First-principles data

Th2N2ClF [P4mm] by r²SCAN+rVV10 → total magnetic moment per atom 0.0 μ_B/atom
Cs3GaWO6 [P2] by HSE06 hybrid DFT → theoretical direct gap Eg^dir 4.92 eV
spinel CdIn2Se4 [Fd-3m] by HSE06 hybrid DFT → formation energy -0.7 eV per atom
CrS [Pbcm] by HSE06 hybrid DFT → formation energy -0.9 eV per atom [measured: CrS (phase not stated): formation enthalpy -155.7 kJ/mol (298 K)]
In3SbSe2 [P3m1] by r²SCAN+rVV10 → atomic volume 31 Å3/atom
NaInS2 [I-42d] by G0W0 with spin-orbit coupling → theoretical Eg 3.6 eV [measured: NaInS2 (R-3m): band gap 2.3 eV]
LaYb [Pm-3m] by r2SCAN meta-GGA → density of states at the Fermi level 1.40 per eV per atom
Rb2CdSiTe4 [I-42m] by r²SCAN, of the electrons alone → optical anisotropy Δn 0.360, RI 2.431